{"compound": "elementary step Si3H8(ads) → SiH3SiHSiH3(ads) + H(ads) on CsCl-structured RuSi(110) terminated by both Ru and Si, at a trimethylenemethane precoverage of 2.1 nm⁻²", "system": "0.97 nm² cell, tmm: trimethylenemethane", "method": "r2SCAN+rVV10//rev-vdW-DF2", "remark": "not checked against measurements; an adsorbate has partly split; it may split as it lands; the surface itself rearranges; a bond is so stretched that an adsorbate may be little more than its pieces; the layer rearranges into a higher form than its reference, and a lower one may exist", "reaction energy (each species adsorbed separately) [eV]": 0.54}
{"compound": "F-terminated m-HfO2(-111) (18.3 F nm⁻²)", "system": "etch step *HfF4 + *O + HF(g) + HF(g) → *HfF4-F + *O-H + HF(g) (HF splitting its H-F bond over HfF4 and O, with a second HF as the proton's relay), at a site where one Hf atom starts bonded to O at 1.96, O at 1.98, O at 2.22, F at 2.01, F at 2.05, F at 2.14, F at 2.34 Å, 1.31 nm² cell", "method": "RPBE//r2SCAN+rVV10", "remark": "not checked against measurements; the product is barely a minimum; the surface is metastable, as it has a lower form", "reaction energy (from the separated reactants to the adsorbed products, before desorption) [eV]": 1.32}
{"compound": "H-transfer step from adsorbed BHCl to the Rh(100) surface, BHCl* → BCl* + H*", "method": "rev-vdW-DF2", "remark": "not checked against measurements", "reaction energy (each species adsorbed separately) [eV]": -0.92}
{"compound": "hydroxylated rutile SnO2 (110) surface with terminal and bridging OH densities of 4.7 and 4.7 nm⁻² respectively", "system": "reaction O-Sn(NMe2)3* + O3 → O-Sn(NMe2)2(NMeCH2-OOOH)* (oxidant's insertion; following O-H* + Sn(NMe2)4 → O-Sn(NMe2)3* + HNMe2; the grafted Sn is bonded to one O and one OH of the surface), 1.29 nm² cell", "method": "RPBE//r2SCAN+rVV10", "remark": "not checked against measurements; sensitive to the slab's thickness; the starting surface has a lower form", "reaction energy (from the separated reactants to the product) [eV]": -1.59}